DFT results

Q: What does r2SCAN give for In2SnO in P63/mmc?
A: The volume is 20.6 Å³/atom.

Task: estimate the r2SCAN+rVV10 result for Ni2CuAuS8 in C2/m.
Answer: volume 17.4 Å³/atom

Task: estimate the MACE-MPA-0 (machine-learned potential) result for Mn4WNb in No. 164.
Answer: volume 12.8 Å³/atom

Task: estimate the LDA result for Hg3Cd3S2Te4 in No. 156.
Answer: volume 29.4 Å³/atom

Task: estimate the HSE06+D3(BJ) result for NbF4 (niobium tetrafluoride) in No. 139 (under biaxial strain of +1% in the (001) plane).
Answer: volume 13.6 Å³/atom

Task: estimate the rVV10 result for C14H4Te12 in P-1.
Answer: volume 20.9 Å³/atom

Task: estimate the r2SCAN result for TiGe3 in No. 63.
Answer: volume 16.8 Å³/atom

Task: estimate the PBEsol result for AlGa3AsSb3 in P3m1.
Answer: volume 27.3 Å³/atom

Task: estimate the PET-MAD-S 1.6 (machine-learned potential) result for TlAlIn6La8 in No. 42.
Answer: volume 31.5 Å³/atom

Q: What does r2SCAN+D3(BJ) give for Bi2CdS4 in No. 166 (-1.5% [1-100] uniaxial strain)?
A: The volume is 24.2 Å³/atom.

Q: What does SCAN+rVV10 give for Os2PO5 in No. 141?
A: The volume is 11.6 Å³/atom.

Task: estimate the r2SCAN result for Ge6Si5C3 in No. 8 (+1% [001] uniaxial strain).
Answer: volume 16.7 Å³/atom